Computed values

Al₄Zr₂C₅ (R3̄m, #166) was studied in PBEsol, where its density of states within about 0.4 eV of the Fermi level equals 0.172 states/eV per atom. As(P) in LaIrP (I4₁md, #109) (1 in 10) was studied in PBE, where its density of states within about 0.4 eV of the Fermi level equals 0.603 states/eV per atom.